Computed values

Compound & Symmetry & Case & Theory & Remark & Result \\
\hline
KHg2AlS4 & I222 & (001) surface, 12.7 Å film & PBEsol & - & electron affinity 4.2 eV \\
Mg$_{3}$CdZn$_{2}$S$_{6}$ & Cm & neutral point defect $\mathrm{V_{Mg}}$ (site 2 of 3), 36-atom cell, chemical potentials of the pure elements & HSE06 & doubtful: it includes the strain energy of another functional's geometry & formation energy 6.8 eV \\